At the ωB97M-V//ωB97X-D3(BJ) level, gaseous IrCl(PF3)2 (name: chlorobis(trifluorophosphine)iridium) shows an Ir 5d weight in the hole orbital created by vertical ionization of 77 %, an Ir 6s weight in the hole orbital created by vertical ionization of 18 % and a r_rms of the orbital vacated on vertical ionisation of 1.3 Å.

According to r²SCAN, m-Hf0.5Zr0.5O2 (space group P21/c) with substitutional Al at 6.25% and Si at 3.12% of cation sites plus charge-compensating vacancies at 1.56% of O sites (stress-free, one quasi-random Zr15Hf14Al2SiO63 cell) has a ⟨ε^S⟩, static relative permittivity of 18.2, a minimum principal static dielectric constant (clamped, constant strain) of 15.5, an ε_2^S (static, ε_1^S ≤ ε_2^S ≤ ε_3^S, principal values) of 18.6 and a largest principal low-frequency dielectric constant, clamped (fixed strain) of 20.5.